[rev-vdW-DF2] clean Pd(111), ordered monolayer of the thiol C10H5F17S (R-SH → RS* + ½ H2, R = 1H,1H,2H,2H-perfluorodecyl), 2.54 molecules per nm², 1 per cell (remark: this kind of calculation missed its lab check; r2SCAN+rVV10's magnetism here may be an artefact; such tilts were far too large): chain tilt with respect to the substrate normal = 52 degrees
[rev-vdW-DF2] bare TiN(100), ordered monolayer of the thiol C12H23F3S (R-SH → RS* + ½ H2, R = 12,12,12-trifluorododecyl), 3.74 molecules per nm², 1 per cell (remark: this kind of calculation missed its lab check; such tilts were far too large): chain tilt with respect to the substrate normal = 53 degrees